DFT results

rhombohedral YSc2Pd4In(10-10) [R-3m], d_slab = 5.4 Å; LDA; DOS within ~0.2 eV of E_F: 0.688 states/eV per atom
tetragonal Sc2Mn2CSi2(100) [I4/mmm], d_slab = 7.5 Å; PBEsol+DMFT; largest persistent d-electron local moment in the paramagnet: 2.989 μ_B; largest instantaneous d-shell magnetic moment: 3.260 μ_B
Mg5PdCu4 [P4/mmm], (110) surface, 6.6 Å film; PBEsol; electron work function: 4.06 eV
monoclinic Li3SbNi2O6(010) [C2/m], d_slab = 4.5 Å; mTASK; net spin moment: 0.33 Bohr magnetons per atom
cubic Mo3Ir [Pm-3n], Zn dopant on an Ir site (Zn_Ir), 1 out of 8; vdW-DF; DOS within ~0.4 eV of E_F: 1.028 states/eV per atom
monoclinic ordered Hf0.75Ti0.25Se2 [P2/m], freestanding sheet, 2-layer; r²SCAN+D3(BJ); electron affinity (EA): 5.36 eV
orthorhombic Ni8AgCu4Sn3 [Pmmm], Mn dopant on a Ni site (Mn_Ni) (next to 2 Ag, 4 Cu, 4 Ni and 2 Sn), 1 out of 16; r2SCAN; DOS within ~0.4 eV of E_F: 0.474 states/eV per atom; spin polarization near the Fermi level: -6.51 %; net spin magnetic moment per cell: 3.898 μ_B; maximum atom-resolved spin moment: 3.928 μ_B
rhombohedral ScZrN2(11-20) [R-3m], d_slab = 6.4 Å; r2SCAN; E_surf: 3.00 J m⁻²